Calculated properties

Calculations on Cs2GaBSe4 in C2 with r2SCAN with spin–orbit coupling yield a valence spin splitting of 8 meV and a conduction spin splitting of 14 meV. With r2SCAN with spin–orbit coupling, we obtain for orthorhombic SrAu₂SnSe₄ (strontium gold tin selenide) in I222 a valence spin splitting of 17 meV, a valence spin splitting coefficient α of 0.25 eV Å, a conduction spin splitting of 0.00 meV and a conduction spin splitting coefficient α of 0.18 eV Å.